Computed values

Q: What does PBEsol ΔSCF on r²SCAN+rVV10 geometries give for a C atom (bonded to 3 H and N; one of 4 alike) of intact adsorbed Mo(NtBu)2(NMe2)2 on (2×2)-O/Ru(0001) (0.25 ML, hcp hollow) (adsorption density 0.57 nm⁻²) (remark: its lab check passed, but had no case like this)?
A: The BE(C 1s) relative to the Fermi edge with single-line experimental calibration is 284.71 eV.

Q: What does r²SCAN ΔSCF on r²SCAN+rVV10 geometries give for a C atom (bonded to 2 H, N and C; one of 2 alike) of intact adsorbed SiH3(NEt2) on amorphous HfO2 with 6.7 OH groups/nm² (adsorption density 0.84 nm⁻²) (remark: its lab check passed, but had no case like this; one small patch, and a learned potential made the glass)?
A: The C 1s core ionization energy (relative to the vacuum level of the surface with no adsorbate, calibrated using one experimental peak) is 290.40 eV.